stishovite (SiO2) in P42/mnm (at 4 GPa) was studied in non-SCC DFTB (tight binding), where its enthalpy relative to the P41212 phase equals 48.72 meV per atom.